Al7BN8 (Cm), As on Al's site, site 4b at 0.34 0.24 0.17; r²SCAN with HSE06 band edges (remark: further charges may be stable); transition level above valence band (+2/0): 3.16 eV; transition level below conduction band (+2/0): 1.93 eV; transition level above valence band (0/-2): 4.33 eV; transition level below conduction band (0/-2): 0.76 eV
Y4Si2O7S3 (I41/amd), N-on-O substitution, Wyckoff 8e, x = 0, y = 0.25, z = 0.15; DFT-HSE06; transition level above valence band (+1/-1): 0.99 eV; transition level below conduction band (+1/-1): 2.54 eV
Al5Ba4 (10-11) surface (P63/mmc), top layer Ba, then Al (out of 3 Al), Ba, Al, Al, Ba, 2 Al (out of 3 Al) and Ba; DFT-r2SCAN; outer atoms move out from slab middle (Ba): 0.10 Å
Zn7P10 (Fdd2), Ge-on-P substitution, Wyckoff position 16b at (0.05, 0.37, 0.6), most favourable chemical potential limit for the defect; r²SCAN with HSE06 band edges; formation energy with Fermi level in mid gap: 0.58 eV
PbCl2-type BaBrCl (Pnma), (101) surface, ending in Br over Ba; r²SCAN+rVV10; filled surface states above valence top: 0.75 eV; tensile surface stress averaged over directions: 0.5 N/m
rhombohedral Sn2K2O3 (01-12) surface (R-3m), top layer K2O, then Sn2O2, from the bulk band edges; DFT-r2SCAN; electron affinity: 0.64 eV
Ba3Sc2O5F2 (I4/mmm), (100) surface, ending in Ba3Sc2O5F2 over Ba3Sc2O5F2, from the bulk band edges; DFT-HSE06; ionization potential: 4.84 eV
Rh2CrTe4 (001) surface (C2/m), top layer Te, then Rh; DFT-r2SCAN; tensile surface stress averaged over directions: 1.1 N/m
Pd25Ge9 (10-10) surface (P-3), top layer Pd, then Pd and Pd4Ge3; DFT-r2SCAN; work function: 4.74 eV
Ni5InP (P4/mmm), (100) surface, ending in half a plane of Ni2In over Ni3P; DFT-r2SCAN; outer atoms move out from slab middle (Ni): -0.24 Å; outer atoms move out from slab middle (In): 0.15 Å
ZnTe (F-43m), antisite Zn on the Te sublattice; DFT-HSE06; transition level above valence band (+2/+1): 0.78 eV; transition level below conduction band (+2/+1): 1.55 eV; transition level above valence band (+1/0): 1.10 eV; transition level below conduction band (+1/0): 1.22 eV; transition level above valence band (0/-1): 1.49 eV; transition level below conduction band (0/-1): 0.84 eV
HfZrO4 (Pc), Al on Zr's site next to Sr on Hf's site, an ordered alloy; PBE0 (remark: the host may rearrange around Al_Zr–Sr_Hf(-1)); binding energy (positive if they attract) (Al_Zr(-1) + Sr_Hf(0) → Al_Zr–Sr_Hf(-1)): 1.22 eV